CsFe2(PO4)2 (I-4)
functional: r2SCAN
D(E_F): 0.767 per eV per atom

VIrBe (Pnma)
functional: r2SCAN
D(E_F): 0.545 per eV per atom

CuAu7 (Im-3m)
functional: r2SCAN
D(E_F): 0.311 per eV per atom

GdC4 (C2/m)
functional: r2SCAN
D(E_F): 0.27 per eV per atom

Rb2Fe3Si2O9 (P-3m1)
functional: r2SCAN
D(E_F): 0.77 per eV per atom

WMoSi4 (Cccm)
functional: r2SCAN
D(E_F): 0.02 per eV per atom

Sn3Ge2Sb2Te8 (P-3m1)
functional: r2SCAN+rVV10
D(E_F): 0.014 per eV per atom

MnH2 (I4/mmm)
functional: r2SCAN
D(E_F): 0.178 per eV per atom

NiNbO4 (C2/m)
functional: r2SCAN+U
D(E_F): 0.22 per eV per atom

ZrZn (Pm-3m)
functional: r2SCAN+rVV10
D(E_F): 0.154 per eV per atom

2H-TaTe2 (P63/mmc)
functional: r2SCAN+rVV10
D(E_F): 0.49 per eV per atom

Ta2WMo3P2 (C2)
functional: PBEsol
D(E_F): 0.46 per eV per atom